SnZnS2 (R3m), on the lattice of SnZnSe2; optB86b-vdW; hole effective mass m_h* harmonically averaged over directions: 0.762 mₑ
YScB2O6 (R-3), +1% biaxial strain in the (0001) plane; DFT (PBE); hole effective mass m_h* harmonically averaged over directions: 1.685 mₑ; E_strain: 1.854 meV/atom; mean biaxial stress (tension positive): 2.851 GPa
Cs2HgS2O6 (R-3m, No. 166); BLYP; hole effective mass m_h* harmonically averaged over directions: 7.672 mₑ; Voigt–Reuss–Hill shear modulus: 11.38 GPa; Hill-averaged Young's modulus: 31.14 GPa; stiffness matrix element C11: 70.35 GPa; stiffness matrix element C12: 51.82 GPa
CsSnI2Br perovskite (P4/mmm, No. 123); r2SCAN meta-GGA; hole effective mass m_h* harmonically averaged over directions: 0.050 mₑ
matlockite (PbFCl), P = 6 GPa; DFT (PBE); hole effective mass m_h* harmonically averaged over directions: 0.832 mₑ
WTe2, two-dimensional structure, -3% uniaxial strain along the shortest lattice vector; DFT (PBEsol) (remark: doubtful); hole effective mass m_h* harmonically averaged over directions: 0.423 mₑ
CdBeZn2Se2Te2 (Cmm2, No. 35); DFT (PBE); hole effective mass m_h* harmonically averaged over directions: 0.258 mₑ
H2Hg2SiO5 (Imm2, No. 44); revTPSS (remark: doubtful); hole effective mass m_h* harmonically averaged over directions: 1.884 mₑ
LiBiO3 (R-3c, No. 167), fixed LiNbO3 cell; DFT-LDA (remark: doubtful); hole effective mass m_h* harmonically averaged over directions: 0.906 mₑ
ordered HfS1.75Se0.25 (P3m1, No. 156), biaxially strained by -0.75% in the (0001) plane; DFT-LDA; hole effective mass m_h* harmonically averaged over directions: 0.604 mₑ
CaMnS2 (R3m, No. 160); DFT-LDA (remark: not the ground state; doubtful); hole effective mass m_h* harmonically averaged over directions: 0.714 mₑ
GeSi2O6 (C2), -1.2% uniaxial strain along [001]; GLLB-SC (remark: doubtful); hole effective mass m_h* harmonically averaged over directions: 3.524 mₑ
Pb4Sn2Bi2O13 (Imm2, No. 44); DFT (PBE); hole effective mass m_h* harmonically averaged over directions: 1.783 mₑ
Mg2GeSiO6 (R3, No. 146), biaxially strained by -0.5% in the (0001) plane; DFT (PBEsol); hole effective mass m_h* harmonically averaged over directions: 2.039 mₑ; E_strain: 0.766 meV/atom; mean biaxial stress (tension positive): -2.437 GPa
ordered Sc0.5Ga0.5N (P3m1, No. 156); PW91; hole effective mass m_h* harmonically averaged over directions: 0.660 mₑ
ScGe2SbTe5 (P3m1, No. 156), +1.5% biaxial strain in (0001), no Poisson relaxation; rev-vdW-DF2; hole effective mass m_h* harmonically averaged over directions: 0.165 mₑ; E_strain: 3.885 meV/atom; mean biaxial stress (tension positive): 1.426 GPa